Calculated properties

1. Rb₂SrO₂ (rubidium strontium oxide) (No. 164): SevenNet-l3i5 (machine-learned potential) lowest Γ-point phonon frequency excluding acoustic modes (imaginary reported as negative) 53.58 1/cm
2. Al₂Cu₂SeS₃ (No. 5): HISS lowest Γ-point phonon frequency excluding acoustic modes (imaginary reported as negative) 78.26 1/cm
3. MgZr₂Rh intermetallic (No. 99), +1.5% uniaxial strain along [110], other dimensions held: r2SCAN lowest Γ-point phonon frequency excluding acoustic modes (imaginary reported as negative) 121.4 1/cm
4. TiV₂C₂ (titanium vanadium carbide) (No. 166): HSE06 lowest Γ-point phonon frequency excluding acoustic modes (imaginary reported as negative) 159.1 1/cm